Computed values

crystal	symmetry	system	functional	remark	result
InGa₂Sb₂As	Imm2	-	r²SCAN	-	volume 28.6 Å³ per atom
BaSr₂CaO₄	P4/mmm	-	GGA-PBEsol	doubtful: the cell and its end members may not have kept one structure	BaSr₃O₄–BaCa₃O₄ mixing energy (Pm3̄m endmembers as reference) 14.17 meV atom⁻¹
Rb₂ZrF₆	Fm3̄m	-	GGA-PBEsol	doubtful: two programs disagree under PBEsol	conduction-band effective mass 7.06 mₑ
Ti₃TeSe₅	P31m	-	r2SCAN+D3(BJ)	-	heat of formation -1.22 eV atom⁻¹
Ag₂CdSiS₂Se₂	Fmm2	-	HSE	-	unit-cell parameter a 7.959 Å; lattice constant b 8.171 Å; c 11.89 Å; ρ_calc 4.967 g/cm³; mean nearest-neighbour distance 2.339 Å
MgPt2Ni	Cmmm	+2.25% shear strain between [010] and [100]	AM05	-	electronic density of states near the Fermi level (within about 0.2 eV) 0.991 states/eV per atom; mean carrier speed at the Fermi energy 3.564 10⁵ m/s; highest spin moment of any atom 0.000 Bohr magnetons; energy difference ΔE with respect to the unstrained lattice 2.471 meV atom⁻¹; shear stress τ 2.558 GPa
CrB-type NbB	Cmcm	ε_biax = +4.5% in the (010) plane	r²SCAN	-	min. optical phonon freq. at Γ (imag. as negative) 182.8 1/cm
TaV	Pm3̄m	(1,1) superlattice	r²SCAN	-	calculated band-gap energy 0.00 eV
K₂PdS₂	Cmc2₁	-	HSE	-	calculated minimum direct energy gap 2.724 eV; harmonic average of the effective mass of holes over crystal directions 1.505 mₑ
ordered Si₀.₄Ge₀.₆	C2/m	-	HSE	doubtful: it includes the strain energy of another functional's geometry	heat of formation 0.01 eV atom⁻¹
Sc₂TiB₆	P6/mmm	-	r²SCAN	-	phonon-limited in-plane resistivity ρ_ab at 300 K 9.972 micro-ohm cm; phonon-limited resistivity along the c axis at 300 K 14.27 micro-ohm cm; electron-phonon interaction constant lambda 0.322; electron mean free path at 300 K 12.04 nm
B₃As₂Sb	Imm2	-	PET-MAD-S 1.6 (machine-learned potential)	-	mean phonon thermal conductivity κ_ph at a temperature of 300 K 237.0 W m-1 K-1; direction-averaged lattice contribution to the thermal conductivity at 300 K with every element isotopically pure 283.9 W m-1 K-1
TiNiSi₄	R3̄m	+0.75% [112̄0] uniaxial strain	GGA-PBEsol	-	calculated band-gap energy 0.00 eV
WHfTiO₆	P312	-	GGA-PBEsol	without LO-TO splitting	highest optical phonon frequency at Γ 655 1/cm
In₂GaAlSbAs₂P	Cm	-	rMS-RPBEl	-	heat of formation -0.24 eV atom⁻¹
Nb₅Ge	Cmmm	-	LDA	doubtful: it includes the strain energy of another functional's geometry	heat of formation -0.16 eV atom⁻¹
MgSc₃N	Pm3̄m	-	HSE	-	heat of formation -0.89 eV atom⁻¹
SrMgO₄	C2	-	MACE-MPA-0 (machine-learned potential)	-	Hill shear modulus 36.05 GPa; Young's modulus (Voigt–Reuss–Hill average) 95.62 GPa; Hill-averaged Poisson ratio 0.326; longitudinal sound speed in the polycrystalline material 6.036 km/s; transverse elastic wave velocity in the polycrystal 3.066 km/s; θ_D from the mean sound velocity 438.5 K
Pb₂CdSTe₂	P3̄m1	-	GGA-PBEsol	-	Hill shear modulus 21.28 GPa; Young's modulus (Voigt–Reuss–Hill average) 56.36 GPa; elastic constant C11 83.12 GPa; elastic constant C12 38.82 GPa; elastic constant C13 41.84 GPa
MgCd₂O₃	P3m1	-	r²SCAN	-	heat of formation -1.70 eV atom⁻¹
SrIrRhS6	P312	-	LDA	-	heat of formation -0.73 eV atom⁻¹
InBiO2	R-3m	-	HSE	-	heat of formation -1.16 eV atom⁻¹
Mo4GaGeC2	P-6m2	-	rSCAN	-	electronic density of states near the Fermi level (within about 0.2 eV) 0.512 states/eV per atom
Mg2Cd2ZnTe5	Imm2	-	GGA-PBEsol	-	harmonic average of the effective mass of holes over crystal directions 0.286 mₑ; Hill shear modulus 14.15 GPa; Young's modulus (Voigt–Reuss–Hill average) 38.03 GPa; Hill-averaged Poisson ratio 0.344; longitudinal sound speed in the polycrystalline material 3.452 km/s